{"formula": "zinc-blende mercuric telluride", "case": "(110) surface plane, 11.5 Å film", "experimental value": "HgTe (F-43m): ionisation energy = 5.5 eV (photoelectric threshold)", "xc": "PBEsol", "ionization energy [eV]": 4.84}